First-principles data

cubic TaC (Fm-3m, no. 225) was studied in DFT (r2SCAN), where its mean Bader charge of Ta equals 2.00 e and its mean Bader charge of C equals -2.00 e.

the antipolar Pbca polymorph of ZrO₂ containing 3.12% tantalum in its cation sublattice and 1.56% nitrogen in its anion sublattice (σ = 0, single SQS configuration, Zr₃₁TaO₆₃N) was studied in r2SCAN+rVV10, where its mean Bader charge of Ta equals 2.96 e, its mean Bader charge of Zr equals 2.69 e, its mean Bader charge of N equals -1.63 e and its mean Bader charge of O equals -1.34 e.

antipolar orthorhombic (Pbca) ZrO₂ co-doped with 3.12 cat.% Ca and 6.25 cat.% Ta (σ = 0, single SQS configuration, Zr₂₉Ta₂CaO₆₄) was studied in r2SCAN+rVV10, where its mean Bader charge of Ta equals 3.04 e, its mean Bader charge of Zr equals 2.69 e, its mean Bader charge of Ca equals 1.58 e and its mean Bader charge of O equals -1.34 e.

monoclinic (P21/c) ZrO2 with Ta on 6.25% of the cation sites and N on 3.12% of the anion sites (stress-free, one quasi-random Zr30Ta2O62N2 cell) was studied in r2SCAN+rVV10, where its mean Bader charge of Ta equals 2.94 e, its mean Bader charge of Zr equals 2.68 e, its mean Bader charge of O equals -1.34 e and its mean Bader charge of N equals -1.65 e.

Within r2SCAN+rVV10, antipolar orthorhombic (Pbca) HfO2 with Ta on 12.5% of the cation sites and N on 6.25% of the anion sites (stress-free, one quasi-random Hf28Ta4O60N4 cell) is found to have a mean Bader charge of Ta of 2.94 e, a mean Bader charge of Hf of 2.72 e, a mean Bader charge of N of -1.64 e and a mean Bader charge of O of -1.35 e.

hexagonal TaN (P-6m2, no. 187) was studied in DFT (r2SCAN), where its mean Bader charge of Ta equals 1.66 e and its mean Bader charge of N equals -1.66 e.

Within r2SCAN+rVV10, monoclinic ZrO₂, space group P21/c, with Ba on 3.12% and Ta on 6.25% of cation sites (σ = 0, single SQS configuration, Zr₂₉Ta₂BaO₆₄) is found to have a mean Bader charge of Ta of 3.04 e, a mean Bader charge of Zr of 2.68 e, a mean Bader charge of Ba of 1.54 e and a mean Bader charge of O of -1.33 e.

Within DFT (r2SCAN), Ta2C (P-3m1) is found to have a mean Bader charge of Ta of 0.97 e and a mean Bader charge of C of -1.94 e.

monoclinic (P21/c) Hf0.5Zr0.5O2 with Ba on 6.25% of the cation sites and Ta on 12.5% of the cation sites (stress-free, one quasi-random Hf13Zr13Ta4Ba2O64 cell) was studied in r2SCAN+rVV10 (remark: the monoclinic phase is strongly distorted), where its mean Bader charge of Ta equals 3.02 e, its mean Bader charge of Hf equals 2.72 e, its mean Bader charge of Zr equals 2.68 e, its mean Bader charge of Ba equals 1.55 e and its mean Bader charge of O equals -1.34 e.